* As2Te10Cl4 (P1): r2SCAN+D4 formation energy -0.2 eV per atom
* LiYSe2 (R-3m): r²SCAN density 4.54 g/cm³, energy above competing phases -48 meV/atom, cohesive energy 4.65 eV/atom
* rock-salt CsH: AFQMC on the volume (against r2SCAN) correction by AFQMC to the volume -3.8 %
* Rb2Pd3S4 (P6222): HSEsol net magnetic moment 0.0 μB per atom